Computed values

At the DFT (LDA) level, Al4B4P5N3 (Imm2) shows a mean density of states in a window of roughly ±0.4 eV centred on EF of 0.111 states/eV per atom.

According to DFT (LDA), AlRhTh (P-62m) (remark: doubtful: it includes the strain energy of another functional's geometry) has a ΔHf of -0.87 eV/atom.